First-principles data

[DFT (r2SCAN)] (130)-oriented AlNb3C surface [Cmcm]: r2SCAN-calculated hydrogen adsorption energy ΔE_H = -1.35 eV